Simulation summary

Within HSE06 hybrid DFT, RbKHo2S4 [C2/m] is found to have a largest spin moment on one atom of 4.000 μB.